P at the Σ7 (0001) twist grain boundary in hcp Ru, solute coverage of one atom per 1.33 nm² / DFT (PBEsol) (remark: the same calculation in r2SCAN missed its lab check) / lowest segregation energy, referenced to a substitutional site in bulk Ru (negative values favour segregation) -1.08 eV